Computed values

| crystal | space group | case | expt. | theory | remark | result |
|---|---|---|---|---|---|---|
| 1T-palladium ditelluride | - | P = 1.5 GPa | PdTe2 (CdI2 type, P-3m1) at ambient pressure: melting point = 740 °C, or 1013 K | r²SCAN | - | density of states within about 0.2 eV of the Fermi energy 0.464 states/eV per atom; average vF 6.809 10⁵ m/s; m.p. 1017 K |
| YSbTe4 | P-6m2, hexagonal | P = 4.5 GPa | - | GGA-PBE | - | theoretical band gap Eg 0.00 eV |
| Ba2ZrSnO6 | P4/mmm | - | - | rigid-ion Morse (force field) | - | bulk modulus K 167 GPa |
| GeBiSb3Te7 | P3m1, trigonal | - | - | HSE | doubtful: the step to a band edge, which was taken from another method's bands, may not hold here | theoretical band gap Eg 0.39 eV |
| WMo2 | C2/m | - | - | r²SCAN | - | minimum distance from W to its nearest neighbors 2.731 Å; longest center-to-vertex distance in the W coordination polyhedron 2.737 Å |
| Ti3PdSi4 | Pmmm, orthorhombic | P = 16 GPa | - | RPBE | - | density of states within about 0.2 eV of the Fermi energy 0.590 states/eV per atom |
| CoNi6Cu | P4/mmm | -1.6% uniaxial strain along [001] | - | optB88-vdW | - | density of states within about 0.2 eV of the Fermi energy 1.178 states/eV per atom; spin polarization near EF -70.90 %; max. atomic spin moment ms 1.661 μB |
| nickel hexathiohypodiphosphate | C2/m, monoclinic | +0.5% isotropic strain within the (001) plane | - | rev-vdW-DF2 | - | volume 18.2 Å³ per atom |